| formula | system | method | lowest optical phonon at the zone centre (negative if imaginary) [cm⁻¹] | mean electronic relative permittivity | long-wavelength refractive index (mean over directions) | birefringence (extraordinary less ordinary index) |
|---|---|---|---|---|---|---|
| zinc-blende MgTe | +1% uniaxial strain along [001] | r2SCAN | 236.6 | 4.957 | 2.226 | 0.005 |